{"formula": "ordered Hf0.5Zr0.5O2", "sg": "#7", "case": "Sc–F defect pair (Sc_Hf–F_O), polar orthorhombic phase, Hf and Zr in alternate (001) planes, charge -1, spin 1/2, on the O site with 2 Hf and 1 Zr at a mean 2.11 Å, about C1 symmetry, nucleus: O with 2 Hf at 2.03 to 2.16 Å and 1 Zr at 2.12 Å, 3.51 Å from the atom with the most spin", "xc": "PBEsol on HSE06 geometries", "isotropic hyperfine interaction with the oxygen-17 nucleus [MHz]": -17.8, "anisotropic ¹⁷O hyperfine coupling constant b (A∥ = a + 2b) [MHz]": -2.63, "CQ(¹⁷O) [MHz]": 1.39, "Voronoi atomic spin population ρ [electrons]": 0.047}
{"formula": "α-quartz SiO2", "case": "O–S defect pair (O_i–S_O), charge +1, spin 1/2, about C1 symmetry, nucleus: O with 2 Si at 1.61 to 1.62 Å, 2.98 Å from the atom with the most spin", "xc": "r²SCAN on HSE06 geometries", "remark": "in a test radical the isotropic part was over 25% off the all-electron value", "isotropic hyperfine interaction with the oxygen-17 nucleus [MHz]": -6.98, "anisotropic ¹⁷O hyperfine coupling constant b (A∥ = a + 2b) [MHz]": -3.61}
{"formula": "MgO", "sg": "Fm-3m", "case": "Os on Mg's site, charge -1, spin 1/2, about D4h symmetry, nucleus: O with 5 Mg at 1.90 to 2.07 Å and 1 Os at 2.43 Å, 2.43 Å from the atom with the most spin, mean of 2 alike", "xc": "PBEsol on HSE06 geometries", "isotropic hyperfine interaction with the oxygen-17 nucleus [MHz]": -153, "anisotropic ¹⁷O hyperfine coupling constant b (A∥ = a + 2b) [MHz]": -15.5, "CQ(¹⁷O) [MHz]": -1.21, "Voronoi atomic spin population ρ [electrons]": 0.118}
{"formula": "ZnO", "case": "In–Cu defect pair (In_Zn–Cu_Zn), charge +1, spin 1/2, about C1 symmetry, nucleus: O with 2 Zn at 1.99 Å, 1 In at 2.03 Å and 1 Cu at 2.14 Å, 2.14 Å from the atom with the most spin", "xc": "DD-PBE0 on HSE06 geometries", "remark": "rough, as it's sensitive to the k-mesh", "isotropic hyperfine interaction with the oxygen-17 nucleus [MHz]": 0.63, "anisotropic ¹⁷O hyperfine coupling constant b (A∥ = a + 2b) [MHz]": -1.35}
{"formula": "hexagonal La2O3", "case": "Y–Hf defect pair (Y_La–Hf_La), charge 0, spin 1/2, about C1 symmetry, nucleus: O with 1 Y at 2.22 Å and 3 La at 2.34 to 2.38 Å, 4.45 Å from the atom with the most spin, mean of 2 alike", "xc": "r²SCAN on HSE06 geometries", "remark": "in a test radical the isotropic part was over 25% off the all-electron value", "isotropic hyperfine interaction with the oxygen-17 nucleus [MHz]": -4.89, "anisotropic ¹⁷O hyperfine coupling constant b (A∥ = a + 2b) [MHz]": -3.89}
{"formula": "hafnon (HfSiO4)", "case": "Hf-site Fe, charge -1, spin 5/2, about D2d symmetry, nucleus: O with 1 Si at 1.61 Å, 1 Hf at 2.06 Å and 1 Fe at 2.32 Å, 2.32 Å from the atom with the most spin, mean of 4 alike", "xc": "PBEsol on HSE06 geometries", "isotropic hyperfine interaction with the oxygen-17 nucleus [MHz]": -6.63, "anisotropic ¹⁷O hyperfine coupling constant b (A∥ = a + 2b) [MHz]": -3.11, "CQ(¹⁷O) [MHz]": -2.50, "Voronoi atomic spin population ρ [electrons]": 0.084}
{"formula": "m-ZrO2", "case": "Ta–Ca defect pair (Ta_Zr–Ca_Zr), charge -2, spin 1/2, about C1 symmetry, nucleus: O with 3 Zr at 2.10 to 2.31 Å and 1 Ta at 2.24 Å, 2.24 Å from the atom with the most spin", "xc": "r²SCAN on HSE06 geometries", "remark": "in a test radical the isotropic part was over 25% off the all-electron value", "isotropic hyperfine interaction with the oxygen-17 nucleus [MHz]": -3.23, "anisotropic ¹⁷O hyperfine coupling constant b (A∥ = a + 2b) [MHz]": -3.50}
{"formula": "β-Ga2O3", "sg": "#12", "case": "Zr–Be defect pair (Zr_Ga–Be_Ga), charge +1, spin 1/2, on the Ga site with 4 O at a mean 1.84 Å and the Ga site with 6 O at a mean 2.00 Å, about C1 symmetry, nucleus: O with 1 Be at 1.60 Å and 2 Ga at 1.83 to 1.94 Å, 2.66 Å from the atom with the most spin", "xc": "HSE06 hybrid DFT", "isotropic hyperfine interaction with the oxygen-17 nucleus [MHz]": -3.28, "anisotropic ¹⁷O hyperfine coupling constant b (A∥ = a + 2b) [MHz]": -4.38, "CQ(¹⁷O) [MHz]": 5.56, "η_EFG": 0.43, "Voronoi atomic spin population ρ [electrons]": 0.023, "site-projected net spin of s character (PAW sphere) [electrons]": 0.001}
{"formula": "C", "sg": "Fd-3m", "case": "O on C's site next to O on C's site, charge -1, spin 1/2, about Cs symmetry, nucleus: O with 2 C at 1.38 Å, part of the defect, 2.04 Å from the atom with the most spin", "xc": "PBEsol on HSE06 geometries", "isotropic hyperfine interaction with the oxygen-17 nucleus [MHz]": -104, "anisotropic ¹⁷O hyperfine coupling constant b (A∥ = a + 2b) [MHz]": -13.8, "CQ(¹⁷O) [MHz]": -12.2, "Voronoi atomic spin population ρ [electrons]": 0.084}
{"formula": "corundum (Al2O3)", "case": "Zr–Y defect pair (Zr_Al–Y_Al), charge 0, spin 1/2, about C3 symmetry, nucleus: O with 2 Al at 1.83 to 1.84 Å, 1 Zr at 2.16 Å and 1 Y at 2.28 Å, 2.16 Å from the atom with the most spin, mean of 3 alike", "xc": "PBEsol on HSE06 geometries", "isotropic hyperfine interaction with the oxygen-17 nucleus [MHz]": -3.94, "anisotropic ¹⁷O hyperfine coupling constant b (A∥ = a + 2b) [MHz]": -3.87, "CQ(¹⁷O) [MHz]": -3.19, "Voronoi atomic spin population ρ [electrons]": 0.045}
{"formula": "HfO2", "sg": "Pca21", "case": "Ta on Hf's site next to Zr on Hf's site, charge -1, spin 1, about C1 symmetry, nucleus: O with 2 Hf at 2.11 to 2.15 Å, 1 Ta at 2.18 Å and 1 Zr at 2.24 Å, 2.18 Å from the atom with the most spin", "xc": "DD-PBE0 on HSE06 geometries", "remark": "the electron may be partly the host's own", "isotropic hyperfine interaction with the oxygen-17 nucleus [MHz]": 0.31, "anisotropic ¹⁷O hyperfine coupling constant b (A∥ = a + 2b) [MHz]": 2.27, "CQ(¹⁷O) [MHz]": -1.71, "Voronoi atomic spin population ρ [electrons]": 0.080}
{"formula": "cubic Y2O3", "sg": "#206", "case": "H–Al defect pair (H_i–Al_Y), charge +2, spin 1/2, on the Y site with 6 O at a mean 2.28 Å, about C1 symmetry, nucleus: O with 1 Al at 1.82 Å and 3 Y at 2.37 to 2.60 Å, 2.83 Å from the atom with the most spin", "xc": "DD-PBE0 on HSE06 geometries", "isotropic hyperfine interaction with the oxygen-17 nucleus [MHz]": -7.42, "anisotropic ¹⁷O hyperfine coupling constant b (A∥ = a + 2b) [MHz]": -8.44, "CQ(¹⁷O) [MHz]": -2.48, "Voronoi atomic spin population ρ [electrons]": 0.047}
{"formula": "rutile TiO2", "sg": "#136", "case": "Ti-site Co, charge +2, spin 3/2, about Cs symmetry, nucleus: O with 1 Co at 1.83 Å and 2 Ti at 2.17 to 2.20 Å, with the most spin, mean of 2 alike", "xc": "r²SCAN on HSE06 geometries", "remark": "a lower, rearranged state exists; in a test radical the isotropic part was over 25% off the all-electron value", "isotropic hyperfine interaction with the oxygen-17 nucleus [MHz]": -26.7, "anisotropic ¹⁷O hyperfine coupling constant b (A∥ = a + 2b) [MHz]": -33.0}
{"formula": "rutile GeO2", "sg": "#136", "case": "N–N defect pair (N_O–N_O), charge +1, spin 1/2, about C1 symmetry, nucleus: O with 3 Ge at 1.85 to 1.93 Å, 2.43 Å from the atom with the most spin", "xc": "PBEsol on HSE06 geometries", "remark": "this charge is never the stable one", "isotropic hyperfine interaction with the oxygen-17 nucleus [MHz]": -9.34, "anisotropic ¹⁷O hyperfine coupling constant b (A∥ = a + 2b) [MHz]": -6.10, "CQ(¹⁷O) [MHz]": 7.15, "Voronoi atomic spin population ρ [electrons]": 0.035}
{"formula": "ZrSiO4", "sg": "#141", "case": "Y–La defect pair (Y_Zr–La_Zr), charge 0, spin 1, about C1 symmetry, nucleus: O with 1 Si at 1.65 Å and 2 Zr at 2.18 to 2.30 Å, 2.27 Å from the atom with the most spin", "xc": "DD-PBE0 on HSE06 geometries", "remark": "the defect's images may have set the spin's place", "isotropic hyperfine interaction with the oxygen-17 nucleus [MHz]": -25.5, "anisotropic ¹⁷O hyperfine coupling constant b (A∥ = a + 2b) [MHz]": -25.4, "CQ(¹⁷O) [MHz]": 3.69, "Voronoi atomic spin population ρ [electrons]": 0.303}
{"formula": "bixbyite In2O3", "sg": "Ia-3", "case": "Mg on In's site next to Si on In's site, charge +1, spin 1/2, on the In site with 6 O at a mean 2.18 Å and the In site with 6 O at a mean 2.19 Å, about C1 symmetry, nucleus: O with 4 In at 2.13 to 2.23 Å, 2.67 Å from the atom with the most spin", "xc": "HSE06 hybrid DFT", "remark": "a lower, rearranged state exists", "isotropic hyperfine interaction with the oxygen-17 nucleus [MHz]": -4.79, "anisotropic ¹⁷O hyperfine coupling constant b (A∥ = a + 2b) [MHz]": -7.28, "CQ(¹⁷O) [MHz]": 0.85, "η_EFG": 0.86, "Voronoi atomic spin population ρ [electrons]": 0.037, "site-projected net spin of s character (PAW sphere) [electrons]": 0.001}
{"formula": "InGaZnO4", "sg": "#10", "case": "W–N defect pair (W_In–N_O), Ga and Zn ordered in rows, charge +1, spin 1/2, on the In site with 6 O at a mean 2.19 Å and the O site with 1 Ga and 3 In at a mean 2.15 Å, about Cs symmetry, nucleus: O with 1 Zn at 2.02 Å, 1 W at 2.05 Å and 2 In at 2.19 to 2.24 Å, 2.05 Å from the atom with the most spin, mean of 2 alike", "xc": "HSE06 hybrid DFT", "remark": "sensitive to the k-mesh", "isotropic hyperfine interaction with the oxygen-17 nucleus [MHz]": -7.10, "anisotropic ¹⁷O hyperfine coupling constant b (A∥ = a + 2b) [MHz]": -4.40, "CQ(¹⁷O) [MHz]": -1.46, "η_EFG": 0.16, "Voronoi atomic spin population ρ [electrons]": 0.045, "site-projected net spin of s character (PAW sphere) [electrons]": 0.001}
{"formula": "tetragonal rutile SnO2", "case": "Sn-site Ir, charge +2, spin 1/2, about D2h symmetry, nucleus: O with 1 Ir at 1.95 Å and 2 Sn at 2.11 to 2.16 Å, 1.95 Å from the atom with the most spin, mean of 4 alike", "xc": "HSE06 hybrid DFT", "isotropic hyperfine interaction with the oxygen-17 nucleus [MHz]": -11.0, "anisotropic ¹⁷O hyperfine coupling constant b (A∥ = a + 2b) [MHz]": -18.7, "CQ(¹⁷O) [MHz]": -5.03, "η_EFG": 0.77, "Voronoi atomic spin population ρ [electrons]": 0.110, "site-projected net spin of s character (PAW sphere) [electrons]": 0.002}